Calculated properties

According to LDA on r2SCAN+rVV10 geometries, a free-standing (111) film of 5 cation layers cut from monoclinic (P21/c) HfO2 (with 3 HCl taken up on each face per 49 Å² cell) (remark: not checked against measurements; sensitive to the arrangement of H) has a magnitude of the vacuum-level step across the film of 0.02 eV. At the PBEsol on r2SCAN+rVV10 geometries level, an unsupported (-101) nanosheet comprising 8 cationic layers of m-Hf0.5Zr0.5O2 (P21/c) (alternating planes of hafnium and zirconium, uptake of 1 H2O per 35 Å² cell on each face) (remark: not checked against measurements; sensitive to the arrangement of H) shows a magnitude of the vacuum-level step across the film of 0.00 eV. At the r2SCAN+rVV10 level, a polar o-phase (Pca21) ZrO2 (100) film with 6 layers of metal ions and vacuum on both sides (polar axis along c, 2 HCl adsorbed on each surface per 26 Å² cell) (remark: not checked against measurements; sensitive to the arrangement of H) shows a magnitude of the vacuum-level step across the film of 0.00 eV and an IE shift vs. bare film (from bulk E_v, avg. of both faces) of 1.05 eV.